Simulation summary

When Cs₂CuMnI₂Cl₄ (Fmmm, #69) is calculated with r²SCAN, the average distance between each I atom and its closest neighbour is 2.675 Å.